Simulation summary

Crystal  System  Method  Remark  Initial-state oxygen 1s core-electron binding energy minus its mean value in the film without defects [eV]  Initial-state ΔBE(O 1s) vs. the same atom without the defect [eV]
amorphous InGaZnO<sub>4</sub> with a low mass density of 4.75 g cm⁻³  O atom (bonded to 1 In, 1 Ga and 2 Zn; 3.59 Å from the defect) at an O vacancy (charge +2; the missing O was bonded to 2 In and 2 Zn; nearest metals Zn at 1.9 Å, Zn at 2.3 Å, In at 2.3 Å, In at 3.0 Å and Zn at 3.3 Å)  DFT-r2SCAN  not checked against measurements; a learned potential made the glass; the structure isn't a minimum in HSE06; includes a lasting rearrangement of the glass; without the cell's charged background, about 0.2 eV higher per unit of positive charge; with the core hole its sign may differ  0.07  -0.38